Computed values

| Crystal | Functional | Remark | Result |
|---|---|---|---|
| niobium-doped WS2 with a dopant concentration of 10^20.61 cm⁻³, grown at 1100 °C and anion share 0.85 | Our DFT code (r²SCAN) | - | log10 of the holes per cm³ 20.61; supersaturation -0.206 eV |
| cadmium-doped GaSe with a dopant concentration of 10^17.5 cm⁻³, grown at 700 °C and anion share 1 | VASP (PBEsol) | - | log10 of the holes per cm³ 17.39; acceptor level 0.0635 eV; log10 of the compensating charge per cm³ 15.63; supersaturation -0.0558 eV |
| WSe2 doped to 10^17.5 cm⁻³ with arsenic and grown at 1100 °C in 10^0 bar of hydrogen with the anion chemical potential a fraction 0.12 of the way from the anion-poor to the anion-rich limit | Our DFT code (r²SCAN) | - | log10 of the holes per cm³ 17.32; acceptor level 0.0903 eV; log10 of the solubility per cm³ 20.21; supersaturation -0.993 eV |
| SiC (polytype 4H, dopant Al, dopant concentration 10^20.2/cm³, growth temp. 2200 °C, anion share 1) | Our DFT code (r²SCAN) | - | log10 of the holes per cm³ 19.77; log10 of the solubility per cm³ 20.65; supersaturation -0.480 eV |
| Ga-doped Ge (10^20.12 cm⁻³) grown at 900 °C | VASP (PBEsol with hybrid band edges) | - | log10 of the holes per cm³ 20.12; acceptor level 0.00817 eV; log10 of the compensating charge per cm³ 13.68; supersaturation -0.394 eV |
| thallium-doped SnS with a dopant concentration of 10^17.7 cm⁻³, grown at 360 °C and anion share 1 | VASP (PBEsol with hybrid band edges) | - | log10 of the holes per cm³ 18.68; supersaturation -0.534 eV |
| InSe grown at 650 °C with anion share 0.6, incorporating 20% GaSe and 10^15 cadmium atoms per cm³ | VASP (PBEsol with hybrid band edges) | an upper limit | log10 of the holes per cm³ 0.0000 |
| diamond (C) containing 10^19 B atoms/cm³ after growth at 1700 °C | VASP (PBEsol with hybrid band edges) | - | log10 of the holes per cm³ 16.64; acceptor level 0.382 eV; supersaturation -0.515 eV |
| zinc-doped GaAs with a dopant concentration of 10^20.7 cm⁻³, grown at 1000 °C and anion share 0.8 | VASP (PBEsol with hybrid band edges) | - | log10 of the holes per cm³ 20.37; log10 of the compensating charge per cm³ 20.14; log10 of the solubility per cm³ 20.49; supersaturation 0.0563 eV |
| Ga-doped Si (10^20.36 cm⁻³) grown at 1200 °C | VASP (PBEsol with hybrid band edges) | - | log10 of the holes per cm³ 20.36; supersaturation 0.194 eV |
| GaP, doped with 10^18.3 cm⁻³ Be, grown at 900 °C with anion share 0 | Our DFT code (r²SCAN) | - | log10 of the holes per cm³ 18.20; acceptor level 0.0392 eV; log10 of the solubility per cm³ 19.40; supersaturation -0.517 eV |
| solid solution of 40 mol% BAs in BP, Ge-doped at a level of 10^16.8 cm⁻³, grown under hydrogen (10^−3 bar, 850 °C, anion share 0) and thermally annealed at 575 °C | VASP (PBEsol with hybrid band edges) | - | log10 of the holes per cm³ 16.73; log10 of the solubility per cm³ 17.41; supersaturation -0.219 eV |
| solid solution of 15 mol% ZnSe in ZnS, Na-doped at a level of 10^17 cm⁻³, grown under hydrogen (10^−1 bar, 775 °C, anion share 1) and thermally annealed at 500 °C | Our DFT code (r²SCAN) | hydrogen from H2 or its compound with the anion, whichever gives it the lower chemical potential | log10 of the holes per cm³ 16.82; supersaturation -0.150 eV |
| zinc-doped GaSb with a dopant concentration of 10^18.16 cm⁻³, grown at 400 °C and anion share 0.62 | VASP (PBEsol) | - | log10 of the holes per cm³ 18.71; log10 of the solubility per cm³ 20.52; supersaturation -0.734 eV |
| GaSb grown at 700 °C with anion share 0.42, incorporating 20% GaAs and 10^19.7 zinc atoms per cm³ | VASP (PBEsol with hybrid band edges) | - | log10 of the holes per cm³ 19.70; acceptor level 0.0130 eV; supersaturation -0.245 eV |
| CuI grown at 350 °C with anion share 0.81, incorporating 20% CuBr and 10^16.5 zinc atoms per cm³ | VASP (PBEsol with hybrid band edges) | - | log10 of the holes per cm³ 18.93; acceptor level 0.167 eV; log10 of the compensating charge per cm³ 18.41 |
| lithium-doped CuI with a dopant concentration of 10^17.9 cm⁻³, grown at 100 °C and anion share 0.75 | VASP (PBEsol with hybrid band edges) | - | log10 of the holes per cm³ 18.15; acceptor level 0.150 eV; log10 of the compensating charge per cm³ 14.51 |
| SnSe, doped with 10^19.65 cm⁻³ Na, grown at 700 °C with anion share 1 | HSE (33% exact exchange) defect energies in mass action | - | log10 of the holes per cm³ 19.95; log10 of the compensating charge per cm³ 16.67; supersaturation -0.127 eV |
| AlSb, doped with 10^19.45 cm⁻³ Ge, grown at 700 °C with anion share 0 and 10^−1 bar of hydrogen, annealed at 450 °C | VASP (PBEsol) | - | log10 of the holes per cm³ 19.45; log10 of the compensating charge per cm³ 16.42; log10 of the solubility per cm³ 20.12; supersaturation -0.278 eV |
| tantalum-doped WSe2 with a dopant concentration of 10^19.3 cm⁻³, annealed at 425 °C after growth at 600 °C, an anion share of 0.3 and a hydrogen partial pressure of 10^−3.5 bar | VASP (PBEsol with hybrid band edges) | - | log10 of the holes per cm³ 18.30; acceptor level 0.158 eV; log10 of the solubility per cm³ 20.44; supersaturation -0.441 eV |
| magnesium-doped GaAs with a dopant concentration of 10^15.4 cm⁻³, annealed at 450 °C after growth at 625 °C, an anion share of 0.5 and a hydrogen partial pressure of 10^−1 bar | VASP (PBEsol with hybrid band edges) | - | log10 of the holes per cm³ 15.40; log10 of the compensating charge per cm³ 12.21; supersaturation -0.852 eV |
| CuAlO2:Mg (N_Mg = 10^19.85 cm⁻³, T_growth = 1080 °C, anion share = 1, Cu share = 0) | Our DFT code (r²SCAN) | - | log10 of the holes per cm³ 19.36; acceptor level 0.541 eV; log10 of the compensating charge per cm³ 14.48; supersaturation -0.683 eV |
| cadmium-doped InSe containing 10 mol% GaSe, with a dopant concentration of 10^17.6 cm⁻³, after growth in 10^0 bar of hydrogen at 650 °C and anion share 0.9 | Our DFT code (r²SCAN) | - | log10 of the holes per cm³ 17.43; log10 of the solubility per cm³ 17.80; supersaturation -0.0468 eV |
| solid solution of 50 mol% GaP in GaAs, Zn-doped at a level of 10^18.25 cm⁻³, grown under hydrogen (10^−1 bar, 600 °C, anion share 0.57) and thermally annealed at 550 °C | HSE (33% exact exchange) defect energies in mass action | - | log10 of the holes per cm³ 18.12; log10 of the compensating charge per cm³ 13.12; log10 of the solubility per cm³ 18.97; supersaturation -0.257 eV |
| CdTe grown at 800 °C with anion share 0.85, incorporating 50% ZnTe and 10^17.25 copper atoms per cm³ | Our DFT code (r²SCAN) | - | log10 of the holes per cm³ 18.52; log10 of the compensating charge per cm³ 12.59; log10 of the solubility per cm³ 20.42; supersaturation -1.08 eV |
| solid solution of 10 mol% WSe2 in WS2, Nb-doped at a level of 10^20.56 cm⁻³, grown under hydrogen (10^−4 bar, 1100 °C, anion share 0.77) and thermally annealed at 550 °C | Our DFT code (r²SCAN) | hydrogen from H2 or its compound with the anion, whichever gives it the lower chemical potential | log10 of the holes per cm³ 20.56; supersaturation -0.239 eV |
| beryllium-doped GaAs with a dopant concentration of 10^19.22 cm⁻³, annealed at 550 °C after growth at 650 °C, an anion share of 0.57 and a hydrogen partial pressure of 10^−1 bar | HSE (33% exact exchange) defect energies in mass action | - | log10 of the holes per cm³ 19.22; log10 of the compensating charge per cm³ 14.61; supersaturation -0.198 eV |
| ZnTe:As,O ([As] = 10^17.5 cm⁻³, [O] = 10^17.4 cm⁻³) grown at 700 °C with anion share 0 | VASP (PBEsol) | - | log10 of the holes per cm³ 17.49; log10 of the compensating charge per cm³ 12.55; supersaturation 0.716 eV |
| niobium-doped MoSe2 with a dopant concentration of 10^20.7 cm⁻³, annealed at 675 °C after growth at 1100 °C, an anion share of 0.88 and a hydrogen partial pressure of 10^−4 bar | Our DFT code (r²SCAN) | - | log10 of the holes per cm³ 20.70; log10 of the solubility per cm³ 20.88; supersaturation -0.121 eV |
| silver-doped SnS with a dopant concentration of 10^16.3 cm⁻³, grown at 300 °C and anion share 1 | VASP (PBEsol with hybrid band edges) | - | log10 of the holes per cm³ 18.29; acceptor level 0.00140 eV; log10 of the solubility per cm³ 18.31; supersaturation -0.247 eV |
| beryllium-doped GaP with a dopant concentration of 10^19.1 cm⁻³, grown at 900 °C and anion share 0.5 | VASP (PBEsol with hybrid band edges) | - | log10 of the holes per cm³ 19.03; acceptor level 0.0392 eV; supersaturation -0.126 eV |
| BAs, doped with 10^19.36 cm⁻³ Be, grown at 800 °C with anion share 0 and 10^−1 bar of hydrogen, annealed at 700 °C | VASP (PBEsol with hybrid band edges) | - | log10 of the holes per cm³ 19.36; acceptor level 0.0474 eV; log10 of the solubility per cm³ 18.95; supersaturation 0.178 eV |